## HfIr3 [Pm-3m], +0.75% shear strain between [001] and [110]
TPSS results
density of states within about 0.2 eV of the Fermi level: 0.683 states/eV per atom
mean Fermi velocity: 4.935 10⁵ m/s

## SrSi [Pnma]
DFT (r2SCAN) results
density of states within about 0.2 eV of the Fermi level: 0.251 states/eV per atom